DFT results

Q: What does HSE06 give for Hf2N2Se in P6_3/mmc, #194?
A: The calculated least direct gap is 2.83 eV.

Task: estimate the a constant relaxation time in r²SCAN with spin-orbit coupling result for NaCdSb in Pnma (temperature: 300, doping: 20).
Answer: Seebeck coefficient with 10²⁰ electrons per cm³ at 300 K from the bands alone -52 μV/K and Seebeck coefficient with 10²⁰ holes per cm³ at 300 K from the bands alone 99 μV/K

Q: What does r²SCAN+rVV10 give for NaPtSb in P6_3mc, #186?
A: The field gradient Vzz at Sb is 24.26 10²¹ V/m², the asymmetry η of the gradient at Sb is 0.00 and the frequency of ¹²¹Sb's highest NQR line is 95.6 MHz.

Q: What does r²SCAN+rVV10 give for CdSb2S3Br2 in P-3m1, #164?
A: The volume is 26 Å³ per atom.